Task: estimate the PBEsol result for SnCd$_6$O$_8$ (Fm$\bar{3}$m).
Answer: volume 13.7 Å³/atom

Task: estimate the PET-OMAD-S (machine-learned potential) result for AlIn$_2$As$_2$Sb (C2/m).
Answer: volume 22.6 Å³/atom